First-principles data

Q: What does r2SCAN+U give for orthorhombic NiSO4 (space group Cmcm) (at 600 K)?
A: The frequency below which phonons contribute 50% of κL in 100 nm grains is 114 cm^-1 and the frequency below which phonons contribute 90% of κL in 100 nm grains is 290 cm^-1.

Task: estimate the r2SCAN result for monoclinic TaInO4 (space group C2/m).
Answer: heat capacity per unit mass at constant volume and 298 K 0.317 J g⁻¹ K⁻¹

Q: What does r2SCAN+rVV10 and r2SCAN give for AgZn2AlTe4 (space group I-42m)?
A: The αe is 0.240, the polaronic binding energy of a conduction electron is 6.4 meV, the polaron mass for electrons is 0.14 m₀, the valence-band Fröhlich constant is 0.439, the hole polaron binding energy is 12 meV and the effective longitudinal optical phonon frequency is 26 meV.

Task: estimate the r2SCAN result for wurtzite AlAs.
Answer: E_nonpolar − E_polar 322 meV atom⁻¹

Task: estimate the r2SCAN result for Mg 2p in tetragonal MgGeP2 (space group I-42d) (reference: magnesium, in space group 194).
Answer: core-level-to-VBM binding energy difference 49.12 eV, core-level shift (CLS) -0.38 eV, initial-state BE shift -1.30 eV and relaxation contribution to the binding energy shift 0.92 eV

Task: estimate the r2SCAN result for tetragonal Nb4N5 (space group I4/m) (at 300 K) (remark: metallic, and in good metals electrons carry most of the heat; the lattice part leaves out scattering by electrons, so may be too high).
Answer: electron thermal conductivity ke at 300 K (WF law) 6.7 W/m·K, lattice thermal conductivity (kL) 15 W/m·K, lattice thermal conductivity κl in the absence of isotopic disorder 15 W/m·K, lattice contribution to the thermal conductivity with 100 nm grains 8.4 W/m·K, lattice thermal diffusivity 5.4 mm²/s, constant-volume volumetric heat capacity ρc_v 2.76 MJ/(m³ K) and specific-heat-weighted anharmonic phonon linewidth in percent of frequency 0.92

Q: What does r2SCAN give for monoclinic Bi2O3 (space group P2_1/c)?
A: The rms displacement of Bi along the a axis at 298 K is 0.102 angstrom, the root-mean-square displacement of bismuth atoms along b at 298 K is 0.099 angstrom, the rms displacement of Bi along c at 298 K is 0.099 angstrom, the rms displacement of O along the a axis at 298 K is 0.137 angstrom, the root-mean-square displacement of oxygen atoms along b at 298 K is 0.107 angstrom and the rms displacement of O along c at 298 K is 0.112 angstrom.

Q: What does HSE06 + spin-orbit coupling give for electrons in RbZn(HSeO3)2Cl (space group P2/c)?
A: The thermopower S with 1e+18 carriers/cm³ at 600 K is -607 uV/K, the thermopower S with 1e+19 carriers/cm³ at 600 K is -409 uV/K, the thermopower S with 1e+20 carriers/cm³ at 600 K is -218 uV/K and the thermopower S with 1e+21 carriers/cm³ at 600 K is -84 uV/K.

Q: What does r2SCAN+U give for DyCrO3 (space group Pnma)?
A: The phonon cut-off frequency ν_max is 710 cm^-1, the centroid of the phonon DOS is 365 cm^-1, the θD (from mean phonon frequency) is 700 K, the widest gap in the phonon density of states is 86 cm^-1, the zero-point energy is 67.8 meV atom⁻¹ and the heat capacity per unit mass at constant volume and 298 K is 0.360 J g⁻¹ K⁻¹.

Q: What does HSE06 + spin-orbit coupling give for p-type conduction in orthorhombic TaCa2Na3O6 (space group Fddd)?
A: The thermopower S with 1e+18 carriers/cm³ at 600 K is 830 uV/K, the thermopower S with 1e+19 carriers/cm³ at 600 K is 632 uV/K, the thermopower S with 1e+20 carriers/cm³ at 600 K is 433 uV/K and the thermopower S with 1e+21 carriers/cm³ at 600 K is 237 uV/K.

Q: What does r2SCAN + spin-orbit coupling give for cubic SnPb3Te4 (space group Pm-3m) (remark: The undoped crystal's own electrons and holes change the coefficient by 10 μV/K or more up to 10¹⁹ per cm³ at 300 K, up to 10²⁰ at 600 K and up to 10²⁰ at 900 K, and the second set's often at heavier doping and lower temperature too. Those values, of which some even have their sign reversed, hang on the overlap, and on giving electrons and holes the same relaxation time. r2SCAN can close a real gap. HSE06 gives these bands no gap)?
A: The intrinsic carrier density at 300 K is 5e+18 cm^-3, the intrinsic carrier density at 600 K is 1.2e+19 cm^-3 and the intrinsic carrier density at 900 K is 2.6e+19 cm^-3.

Task: estimate the r2SCAN result for Cu2MoO4 (space group Fddd).
Answer: low-frequency dielectric constant 8.1